Computed values

potassium red bronze (KMo$_3$O$_9$) by PBE+U -> spin moment of Mo 0.39 μB